Simulation summary

r2SCAN+rVV10 gives Ba6Ga2TeO12 (C2/m, No. 12) a density of 6.53 g/cm³, an energy above competing phases of 20 meV/atom and a cohesive energy of 5.28 eV/atom.